oxygen interfacial diffusion at the coincidence-lattice interface of W(110) against N-terminated TiN(111), near-coincidence 14:13 cell, rotated through 0.8°, TiN layer under 0.8% and -2.2% in-plane strain / RPBE (remark: the same calculation in r2SCAN missed its lab check; an idealized interface) / migration barrier of the interstitial O (along [-111]): 1.55 eV / migration barrier of the interstitial O (along [1-12]): 1.55 eV
O atom migration along the coincidence-matched Rh(111)/TiN(111) heterointerface with N-terminated TiN, near-coincidence 16:13 cell, rotated through 13.9°, TiN layer under -0.4% and -0.4% in-plane strain / DFT (r2SCAN) (remark: this method missed its lab check; an idealized interface; metastable, as the host can rebuild around the defect) / migration barrier of the interstitial O (along [-101]): 1.21 eV / migration barrier of the interstitial O (along [1-21]): 1.21 eV
O diffusion along the Σ13 (431)[-111] symmetric tilt grain boundary in fcc Cu / DFT (PBEsol) (remark: the same calculation in r2SCAN missed its lab check) / migration barrier of the interstitial O (along [-111]): 0.49 eV / migration barrier of the interstitial O (along [2-57]): 0.93 eV